Computed values

Q: What does r²SCAN give for tetragonal PdAuZnAl (#99)?
A: The R(450 nm) is 49 %, the R(550 nm) is 51 %, the R(633 nm) is 79 % and the R(650 nm) is 81 %.

Task: estimate the r²SCAN result for tetragonal BaNiPtGe2 (#119).
Answer: real dielectric function ε_1(633 nm) -4.5 and imaginary permittivity ε″ at 633 nm 9.1

Q: What does r²SCAN give for tetragonal Y2MgHf (#123)?
A: The real dielectric function ε_1(633 nm) is -2.5 and the imaginary permittivity ε″ at 633 nm is 19.

Task: estimate the r²SCAN result for hexagonal Zr6FeTe2 (#189).
Answer: total magnetic moment per atom 0.15 μ_B/atom

Task: estimate the r²SCAN result for tetragonal TiVRu2 (#123).
Answer: magnetic polarization J 0.14 T and P(E_F) 65 %

Q: What does r²SCAN+U give for orthorhombic CsAlVF6 (#74)?
A: The Curie temperature is 0.82 K, the magnetic transition temperature from mean-field theory (MFT) is 2.3 K, the Curie–Weiss θ is 2.3 K, the magnon bandwidth W is 0.81 meV, the spin wave stiffness parameter D_sw is 0.55 meV Å² and the exchange stiffness constant is 0.00 pJ/m.

Task: estimate the r²SCAN result for hexagonal BaZnIn (#194).
Answer: shear modulus 19.4 GPa, tensile modulus 48.3 GPa, Poisson's coefficient ν 0.25, crystallographic density D_x 5.65 g cm⁻³, modulus of hydrostatic compression 29.5 GPa and universal anisotropy index (5G_V/G_R + K_V/K_R − 6) 0.93

Q: What does r²SCAN give for hexagonal NbMnGe (#189)?
A: The volume-specific absorption cross-section σ_abs/V of a small sphere in H₂O (400–700 nm) is 14 μm²/μm³ and the volume-specific absorption cross-section σ_abs/V of a small sphere in H₂O (700–1350 nm) is 4.4 μm²/μm³.